Simulation summary

With r2SCAN meta-GGA, we obtain for CdSnO3 in Pnma a r2SCAN-calculated ε_inf of 4.59.
Calculations on Cd4TeS3 in R3m with r2SCAN meta-GGA yield a r2SCAN-calculated ε_inf of 6.50.
With r2SCAN meta-GGA, we obtain for K2Mo3O10 in C2/c a r2SCAN-calculated ε_inf of 3.15.
With r2SCAN meta-GGA, we obtain for Mg3Ta6O11 in P-3m1 a r2SCAN-calculated ε_inf of 6.29.
With r2SCAN meta-GGA, we obtain for MgZn2Se3 in Cc a r2SCAN-calculated ε_inf of 5.56.
With r2SCAN meta-GGA, we obtain for ZnBeGe2N4 in I-4 a r2SCAN-calculated ε_inf of 5.27.
With r2SCAN meta-GGA, we obtain for perovskite HoGaO3 a r2SCAN-calculated ε_inf of 4.18.
With r2SCAN meta-GGA, we obtain for Mg2TeS in R3m a r2SCAN-calculated ε_inf of 4.50.